{"formula": "IrYSi3", "sg": "I4mm", "xc": "DFT (r2SCAN)", "density of Si p states at the Fermi level [per eV per atom of any kind]": 0.110}
{"formula": "IrLi2Si3", "sg": "P63/mmc", "xc": "DFT (r2SCAN)", "density of Si p states at the Fermi level [per eV per atom of any kind]": 0.145}
{"formula": "NaPtSi3", "sg": "I4mm", "xc": "DFT (r2SCAN)", "density of Si p states at the Fermi level [per eV per atom of any kind]": 0.226}